vanadium nitride (VN) (space group P6̄m2, hexagonal), nickel diffusing by the vacancy mechanism, occupying the V lattice site, associated with a missing V atom | optB86b-vdW on r2SCAN geometries (remark: not checked against measurements; activation energies built on it missed their lab check) | activation energy for migration within the (001) plane: 2.23 eV | Em (3D), upper bound: 2.87 eV | E_saddle,max (solute hops) − E_min (solute–vacancy pair): 1.85 eV
indium zinc oxide (amorphous, 1 In per 5 Zn), O atom (bonded to 1 In and 3 Zn at 1.98 to 2.13 Å) (the lower in coupling of 2 such), undefected host, quenched structure no. 6 | DFT-r2SCAN (remark: such values missed their lab check; a learned potential made the glass; the sign means little, as η is near 1) | C_Q(¹⁷O): 1.04 MHz | asymmetry parameter η of the electric field gradient tensor: 0.94
CH₃C(CH₂)N adsorbed on θ-CuAl₂(101) (Al/Cu-terminated) | rev-vdW-DF2 (remark: this method missed its lab check) | ΔEf (vs. CH₄(g), NH₃(g), H₂(g)): 2.43 eV
the reaction Co(CO)2* → Co(CO)* + CO* on Al/Co-terminated CoAl(110) precovered with 13.2 Al per nm², 0.91 nm² cell | rev-vdW-DF2 | d(Co–C) at the transition state for the bond being cleaved: 2.50 Å | transition-state imaginary-mode wavenumber with immobile slab atoms, sign dropped: 133 1/cm | net Bader charge of the adsorbate at the transition state: -2.58 e | zero-point energy correction to the forward activation energy: -0.03 eV
zinc-blende gallium arsenide (space group F4̄3m, cubic), iridium interstitial, charge -1, atom: Ga with 1 Ir at 2.38 Å and 4 As at 2.38 to 2.79 Å, 2.4 Å from the defect | HSE06 ΔSCF on r2SCAN geometries (remark: such values missed their lab check, which had only other elements; one k-point can split like atoms by about 0.3 eV) | Ga 2p core-level shift relative to the perfect crystal: -0.62 eV
polar orthorhombic (Pca21) Hf₀.₅Zr₀.₅O₂ with Ca on 3.12% of the cation sites and Ta on 6.25% of the cation sites, 0 GPa, one Zr₁₅Hf₁₄Ta₂CaO₆₄ quasirandom supercell, spatially uniform +P to −P switching, tetragonal pathway | DFT-PBEsol (remark: the same calculation in r2SCAN+rVV10 missed its lab check; real films switch at far lower fields) | intrinsic Ec from the steepest slope of the path (forward): 13.0 MV/cm | homogeneous-switching coercive field from the path's steepest slope, backward: 13.7 MV/cm
dititanium nitride (Ti₂N) (space group P4₂/mnm, tetragonal), zinc diffusing by the vacancy mechanism, replacing titanium, with a titanium-site vacancy as its partner | RPBE on r2SCAN geometries (remark: not checked against measurements) | solute–vacancy binding energy (positive = attractive): 0.26 eV
ZnO (space group P63mc) with 1.39% H occupancy of the O sites (5.9×10²⁰ H atoms per cm³), neutral dopants in a periodic supercell, undoped r2SCAN lattice parameters, without SOC | LAK on r2SCAN geometries (remark: the same calculation in HSE06 missed its lab check) | Fermi level relative to the valence band maximum: 2.324 eV | optical band gap widening: 0.949 eV | electron effective mass from the plasma frequency: 0.429 m_e | unscreened plasma energy ħω_p: 1.37 eV
monoclinic zirconia (space group P2₁/c, monoclinic), tantalum atom occupying a zirconium lattice site, charge 0, spin 1/2, about C1 symmetry, nucleus: O with 1 Ta at 2.01 Å and 2 Zr at 2.10 to 2.16 Å, 2.01 Å from the atom with the most spin | DD-PBE0 on HSE06 geometries | isotropic hyperfine parameter a for ¹⁷O: 4.27 MHz | electron–nuclear dipolar coupling constant T for ¹⁷O (A∥ = A_iso + 2T): -2.60 MHz | oxygen-17 quadrupole coupling constant (QCC): -1.48 MHz | N↑ − N↓ in the atom's Voronoi cell: 0.026 electrons
indium zinc oxide (amorphous, 1 In per 1 Zn), In atom (bonded to 5 O; to 6 O without the defect; 3.78 Å from the defect) at an O vacancy holding one H (charge -1; as H on metal; the missing O was bonded to 1 In and 2 Zn; nearest metals Zn at 1.8 Å, In at 2.4 Å, Zn at 2.4 Å, In at 3.4 Å and Zn at 3.7 Å) | DFT-r2SCAN (remark: such values missed their lab check, which had only other elements; a learned potential made the glass; it may ionize in a larger cell; metals trap two of the electrons, and in HSE06 such forms are almost never as stable as charge +1) | indium-115 quadrupolar coupling C_Q: 190 MHz | asymmetry parameter η of the electric field gradient tensor: 0.65
SiI₃N(C(CH₃)(NCH₃))(CH₃) adsorbed on Co/Si-terminated CoSi₂(110) | optB88-vdW//rev-vdW-DF2 (remark: the same calculation in rev-vdW-DF2 missed its lab check; a lower, chelated state may have been missed; some starts fell apart, so it may be short-lived) | energy of adsorption (negative = exothermic): -1.11 eV | E_form relative to CH₄, NH₃, SiH₄, HI and H₂ gases: 0.59 eV
an extra Zn atom in amorphous SrTiO3, mean over cells' lowest sites | DFT-r2SCAN (remark: not checked against measurements; a learned potential made the glass; a charge between them is left out, as it didn't stay on the guest) | transition level ε(+2/0) measured from the VBM: 3.06 eV
cyclo[CH(O)CH₂CH₂CHCHCH₂CH₂CH]* → cod* + O* on Pt(111), cod: 1,5-cyclooctadiene | optB88-vdW//rev-vdW-DF2 (remark: not checked against measurements) | reaction energy with each species adsorbed separately: -0.24 eV
o-phase Hf₀.₅Zr₀.₅O₂ MIM stack (TiN(111) electrodes, O excess of 5.6 atoms nm⁻²), Hf atom (bonded to 6 O at 2.00 to 2.34 Å and 1 Cl at 2.62 Å; bonded to the added Cl; 2.9 Å into the orthorhombic Hf0.5Zr0.5O2 from the electrode's outer plane that the polarization points towards) at interstitial Cl (1.5 Å into the orthorhombic Hf0.5Zr0.5O2 from the electrode's outer plane that the polarization points towards) in a stack | PBEsol ΔSCF on r2SCAN geometries (remark: atoms' shifts narrowly missed their lab check; one small model of the interface; the oxide has a head-to-head domain wall; includes a wider rearrangement of the stack; atoms move off their sites; without the defect, a final state screened by an electron from the metal, up to 1 eV under the poorly screened one; a final state screened by an electron from the metal, up to 1 eV under the poorly screened one; the frozen core made Hf's shifts 21% too large in test molecules) | XPS binding-energy shift of Hf 4f from the same atom's defect-free value: -0.05 eV | initial-state term of ΔEB(Hf 4f) relative to the same atom in the defect-free model: 0.02 eV | final-state component of the Hf 4f CLS vs. the same atom in the defect-free cell: -0.07 eV
Mg at the coincidence interface of Ru(0001) with Ta-terminated WC-type TaN(0001), one solute atom per 1.01 nm², matched at 16:13 surface cells, rotated by 13.9°, TaN strained by 2.2% and 2.2% | RPBE (remark: not checked against measurements; an idealized interface, with no sites tried inside the TaN) | impurity segregation energy from substitutional solution in bulk ruthenium, energetically most favourable site (negative if bound): -0.35 eV
initially bare Pd(100), after adsorbing 0.8 Cl per nm², 1.21 nm² cell | r2SCAN+rVV10 (remark: its electronic state is in doubt; r2SCAN+rVV10's magnetism here may be an artefact) | initial mean Bader charge of surface Pd later bonded to 1 added Cl: -0.03 e | mean Bader charge of surface Pd bonded to 1 added Cl, after modification: 0.07 e | initial mean bond distance to back-bonded Pd neighbors, intact bonds, for surface Pd that takes up 1 added Cl: 2.745 Å | avg. Pd-Pd back bond length, modified surface, intact bonds, surface Pd with 1 added Cl: 2.769 Å
cubic yttrium oxide, germanium atom occupying an yttrium lattice site neighboring the hydrogen interstitial, global-minimum configuration found for each charge state | DD-r2SCAN (remark: not checked against measurements) | ΔV_rel (q = +2, EF = EV): -7.3 Å^3 | Ω_rel for q = +2 with EF at the conduction-band minimum: 2.1 Å^3 | biaxial strain coefficient of the defect formation energy ((001) plane, tensile positive), lowest value over all orientations, charge state +2, Fermi energy at the valence-band edge: 33 meV/% | maximum dE_f/dε over defect orientations for biaxial tensile strain in the (001) plane, q = +2, EF at the VBM: 103 meV/% | rate of change of the formation energy with uniaxial-stress tensile strain along [110], q = +2, Fermi energy at the valence band edge, lowest value over orientations: -9 meV/% | max. dE_f/dε over orientations (uniaxial stress ∥ [110], tensile ε > 0, q = +2, EF = E_VBM): 52 meV/%
SnSSe on ZrSe₂ with the Se plane at the interface (Se-Sn-S upward), sliding from AbC AcB to AbC BaC stacking, stacking sequence read from the bottom up, capital letters denote anions, lattice-matched by strain | HSE06-D3(BJ) on r2SCAN+rVV10 geometries (remark: not checked against measurements) | change in electrostatic potential difference across the slab (vacuum above minus vacuum below): -91.1 mV | switchable P_2D (half the absolute change in vertical dipole per area): 0.403 pC/m
lanthanum- and fluorine-doped tetragonal HfO₂ (space group P42/nmc) with La on 12.5% of the cation sites and F on 6.25% of the anion sites, σ = 0, single SQS configuration, Hf₂₈La₄O₆₀F₄ | r2SCAN+rVV10 (remark: not checked against measurements; the tetragonal cell is distorted, and is tetragonal only on average) | arithmetic mean of the Voigt and Reuss bulk moduli: 204 GPa | G_VRH: 70 GPa
the reaction Si2Cl6* → 2 SiCl3* on Mo/Si-terminated tetragonal MoSi2(110) | optB88-vdW//rev-vdW-DF2 (remark: not checked against measurements) | reaction energy with each species adsorbed separately: -1.05 eV
aqueous oxidation of the Ge-H bond of GeH3-H by peracetic acid with HF, 3 additional explicit water molecules, 1 M preassociated etchant, single-step oxidation | ωB97M-V/C-PCM//B3LYP-D4 (remark: this method missed its lab check; the change with temperature is unreliable; B3LYP-D4 and ωB97M-V disagree, so the saddle may be misplaced; probably too high, as this functional overestimates saddles with a long O-O bond; ωB97M-V's barriers for Ge and SiGe are far above those from measured etch rates) | log10(k_Eyring/s⁻¹) per bond at 80 °C with 1 mol/L pre-associated etchant: -10.0
hexagonal La2O3 (space group P-3m1), Ge on La's site next to a vacancy of O, charge -1, on the O site with 4 La at 2.37 to 2.45 Å | DFT-r2SCAN | Bader atomic charge at a single La site (distance to defect centre: 3.4 Å): 2.08 e | Bader charge on a single O atom at 3.4 Å from the defect centre, the lower of 2 distinct values there: -1.45 e | net Bader charge of one oxygen atom located 3.4 Å from the center of the defect, for the higher-valued of 2 kinds of site there: -1.39 e | average Bader charge of 2 O atoms 3.5 Å from the defect center: -1.35 e | Bader atomic charge at a single O site (distance to defect centre: 3.6 Å): -1.39 e | Bader atomic charge at a single La site (distance to defect centre: 3.9 Å): 2.08 e
interstitial O near the interface of monoclinic HfO2(001) on amorphous SiO2, 5.5 Å into the amorphous SiO2 from interface 1, bonded to 1 O at charge +2, bonded to 2 Si at charge -2 | DFT-HSE06 (remark: one site in one model; its depth differs with its charge) | net spin polarization N↑ − N↓ in charge state +1: 1 μ_B | nearest-neighbour distance of the O atom (O–O), q = +1: 1.297 Å | IAO charge of the O atom, charge state +1: -0.15 e | maximum on-site spin moment from Hirshfeld partitioning, on O, charge state +1: 0.56 μ_B
N₃Ta₄ (space group I4/mmm, tetragonal), ruthenium atom occupying a nitrogen lattice site, NaCl-type lattice with ordered vacancies, most favourable of the nonequivalent sites | optB86b-vdW on r2SCAN geometries (remark: not checked against measurements) | solution energy of Ru relative to bulk Ru and N₂: 7.80 eV
bare W(100), one impact of a neutral 15 eV He atom, incident along the normal, on a line that passes 1.86 Å from W at the top and 1.91 Å from W at the top, slab at 0 K | RPBE on r2SCAN geometries (remark: not checked against measurements; a longer run might end differently; one trajectory, not a mean; too near zero to tell its sign) | net energy change after the He impact: relaxed slab with the He plus whatever left it at rest, minus pristine slab plus free He: 0.01 eV
reaction MoH2(Cp)* → MoH(Cp)* + H* on Mo(321) | harmonic transition-state theory on r2SCAN+rVV10//rev-vdW-DF2 (remark: the same calculation in rev-vdW-DF2 missed its lab check on barriers) | lg(k_fwd/s⁻¹) at 200 °C: 10.4 | lg(k_fwd/s⁻¹) at 300 °C: 10.9 | lg(k_fwd/s⁻¹) at 400 °C: 11.3 | log10 of the reverse reaction rate per site in s⁻¹ at unit coverages and 300 °C: 9.2
a bilayer of PtSSe (Se-Pt-S from the bottom) on HfS2 in AbC BaC stacking, sites lettered from the bottom, anions in capitals, strained to a common lattice | DFT (LDA) (remark: not checked against measurements) | relative energy ΔE (reference: AbC AcB stacking): 24.99 meV per unit cell | interlayer separation measured between the facing planes of atoms: 2.977 Å | electrostatic potential difference (vacuum above minus vacuum below): -801.4 mV | interlayer C-mode frequency (rigid-layer approximation): 10.5 1/cm | layer-breathing phonon frequency with the layers treated as rigid: 27.3 1/cm
(Ga, Nb) co-doped BaZrO₃ perovskite (1 Ga and 1 Nb on Zr sites per 8 f.u.), minimum-energy arrangement found, unstressed, SG C2/m, axes of the pseudocubic cell labeled a ≤ b ≤ c, single domain, T = 0 K, fixed strain | DFT-PBEsol (remark: not checked against measurements) | large-signal permittivity along c over ±1 MV/cm: 76.5 | induced polarization along c at 1 MV/cm: 6.69 μC cm⁻² | charged energy density for a c-axis field of 1 MV/cm: 2.91 J/cm³
an O vacancy with added N near the interface of amorphous Al2O3 on amorphous InGa3Zn2O8, 0.8 Å into the amorphous InGa3Zn2O8 from interface 2 | DFT-HSE06 (remark: one site in one model; the passivant doesn't stay bonded at the defect; includes a wider rearrangement of the stack; an unsure charge correction; this method missed its lab check) | thermodynamic charge-state transition energy (+5/+4) measured from the valence band top of amorphous InGa₃Zn₂O₈: 1.85 eV
amorphous multicomponent oxide with In, Ga and Zn cations in a mole ratio of 2:1:2, O atom (bonded to 1 In, 1 Ga and 1 Zn; 3.83 Å from the defect) at an O vacancy holding one H (charge +1; as H on metal; the missing O was bonded to 1 In and 3 Zn; nearest metals Zn at 1.9 Å, Zn at 2.3 Å, Zn at 2.5 Å, In at 2.8 Å and Zn at 3.8 Å) | LAK on r2SCAN geometries (remark: such values missed their lab check; a learned potential made the glass) | C_Q(¹⁷O): 3.99 MHz
polar orthorhombic (Pca21) Hf0.75Zr0.25O2 with Ge on 6.25% of the cation sites, stress-free, one quasi-random Hf23Zr7Ge2O64 cell | DFT-HSE06 (remark: not checked against measurements) | calculated band-gap energy (counting any defect levels): 5.7 eV
Ru at the Σ3 (112) symmetric tilt boundary with a [11̄0] tilt axis in fcc iridium, solute coverage 1.38 atoms/nm² | RPBE (remark: the same calculation in r2SCAN missed its lab check; the solute's site lies off the boundary plane) | segregation energy at the most stable site, relative to the most stable site in bulk Ir (negative = bound): 0.01 eV